Simulation summary

| Crystal | Space group | measured | Functional | Remark | Result |
|---|---|---|---|---|---|
| Nb2Mn | P-3m1 | - | DFT (r2SCAN) | - | D_calc 8.640 g/cc; average nearest-neighbor distance 2.668 angstrom; lattice parameter along the a axis 4.434 angstrom; unit-cell parameter c 5.435 angstrom; mean bond length between the Mn site and its 8 nearest neighbours 2.709 angstrom |
| Mn2FePb3 | Cmmm | - | DFT (PBEsol) | - | D_calc 11.35 g/cc; average nearest-neighbor distance 2.717 angstrom; lattice parameter along the a axis 5.412 angstrom; unit cell dimension b 9.324 angstrom; unit-cell parameter c 4.567 angstrom; mean bond length between the Pb site and its 6 nearest neighbours 2.743 angstrom |
| Ti3V3Ir2 | R32 | - | DFT (r2SCAN) | - | D_calc 9.790 g/cc; average nearest-neighbor distance 2.501 angstrom; lattice parameter along the a axis 6.890 angstrom; unit-cell parameter c 8.426 angstrom; mean bond length between the V site and its 14 nearest neighbours 2.828 angstrom |
| AuPd3 | Cmmm | - | DFT (PBEsol) | - | D_calc 14.14 g/cc; average nearest-neighbor distance 2.776 angstrom; lattice parameter along the a axis 5.564 angstrom; unit cell dimension b 7.849 angstrom; unit-cell parameter c 2.776 angstrom; mean bond length between the Au site and its 12 nearest neighbours 2.778 angstrom |
| ZrSn3Se8 | P-3m1 | - | r2SCAN+D3(BJ) | - | D_calc 5.697 g/cc; average nearest-neighbor distance 2.707 angstrom; lattice parameter along the a axis 7.647 angstrom; unit-cell parameter c 6.211 angstrom; mean bond length between the Zr site and its 6 nearest neighbours 2.712 angstrom |
| Ca4ZnTe4S | Immm | - | hybrid DFT (HSE06) | - | D_calc 4.366 g/cc; average nearest-neighbor distance 2.944 angstrom; lattice parameter along the a axis 4.227 angstrom; unit cell dimension b 6.344 angstrom; unit-cell parameter c 21.79 angstrom; mean bond length between the Zn site and its 6 nearest neighbours 2.948 angstrom |
| CuInSn | P4/nmm | - | DFT (r2SCAN) | - | D_calc 7.679 g/cc; average nearest-neighbor distance 2.749 angstrom |
| WO3 | P6/mmm | WO3 (P21/c): density = 7.16 g/cm³ (crystalline, approximate) | DFT (r2SCAN) | doubtful: two programs disagree under PBEsol | D_calc 8.997 g/cc |
| Co2Mg3 | P-3m1 | - | DFT (PBEsol) | - | D_calc 3.782 g/cc; average nearest-neighbor distance 2.459 angstrom; lattice parameter along the a axis 4.297 angstrom; unit-cell parameter c 5.239 angstrom; avg. 1NN shell distance (Mg site) 2.811 angstrom |
| Zr2TiGe6 | C222 | - | DFT (r2SCAN) | - | D_calc 7.069 g/cc; average nearest-neighbor distance 2.719 angstrom; lattice parameter along the a axis 5.071 angstrom; unit cell dimension b 8.840 angstrom; unit-cell parameter c 6.981 angstrom; mean bond length between the Ti site and its 10 nearest neighbours 2.845 angstrom |
| CGe8Si3 | P3m1 | - | DFT (r2SCAN) | - | D_calc 4.643 g/cc; average nearest-neighbor distance 2.311 angstrom; lattice parameter along the a axis 3.831 angstrom; unit-cell parameter c 19.06 angstrom; mean bond length between the C site and its 4 nearest neighbours 2.209 angstrom |
| PbCO3 | Pmmn | PbCO3 (cerussite, Pnma): density = 6.582 g/cm³ (X-ray) | hybrid DFT (HSE06) | - | D_calc 6.804 g/cc; average nearest-neighbor distance 1.531 angstrom; lattice parameter along the a axis 5.317 angstrom; unit cell dimension b 5.262 angstrom; unit-cell parameter c 4.661 angstrom; mean bond length between the Pb site and its 16 nearest neighbours 2.953 angstrom |